Crystal, Symmetry, Case, Method, Outward displacement from the bulk site (normal to the vicinal surface) [Å], Mean change in its bond lengths from the bulk [%], Centre of its occupied d states (relative to the Fermi level) [eV]
RuAl, Pm-3m, "step along [010] on the Al-ended (100) surface, unreconstructed, one layer high, from the vicinal (401) surface with terraces 11.9 Å wide, second lowest-energy edge termination in PBEsol at midway chemical potentials, whose least coordinated atom is Al with 8 neighbours, with 0.5 fewer Al atoms per period than the crystal and its terraces would have, mean over the Ru atoms with 13 neighbours within 3.09 Å", DFT (PBEsol), 0.07, -0.5, -2.36
Mo, "Im-3m, cubic", "step running along the [1-11] direction on the (110) facet, unreconstructed, one layer high, from the vicinal (3 2 -1) surface with terraces 6.4 Å wide, for the Mo atom with 8 neighbours within 3.25 Å", DFT (PBEsol), -0.20, -2.9, -2.19